orthorhombic KScSn2O6 in No. 25 (+1.5% biaxial strain in the (010) plane, other dimensions held) was studied in PBE, where its mean biaxial stress (tension positive) equals 3.148 GPa.
CaMnC2O6 in R-3 was studied in PBEsol, where its enthalpy of formation equals -1.9 eV per atom.
Within rev-vdW-DF2, B3N2P in C2/m is found to have an a-axis lattice constant of 14.47 Å, a b-axis lattice constant of 2.713 Å, a c-axis length of 8.091 Å, a ρ of 2.293 g/cm3, an average nearest-neighbour interatomic distance of 1.515 Å and a lattice angle β of the conventional cell of 123.5 °.
Within HSE06@PBE, trigonal Ge3SSeTe in No. 156 is found to have a calculated VBM–CBM gap of 0.7 eV.
Within PBEsol, BaSrHf2O6 in P4/mmm is found to have a calculated VBM–CBM gap of 3.6 eV.
Within LDA, tetragonal Hf3ZrO8 in No. 115 (+2% biaxial strain in the (100) plane) is found to have a calculated direct gap Eg,dir of 4.200 eV.
rhombohedral Al4Ga3N5As2 in No. 160 was studied in PET-OMat-S (machine-learned potential), where its lowest optical phonon frequency at Γ (imaginary shown as negative) equals 28.99 1/cm.
Within PBEsol, K2WCl6 in Fm-3m is found to have an enthalpy of formation of -1.4 eV per atom. Measurements on K2WCl6 (Fm-3m) find a formation enthalpy of -1380 kJ/mol, or -1.589 eV/atom (single crystal, 298 K).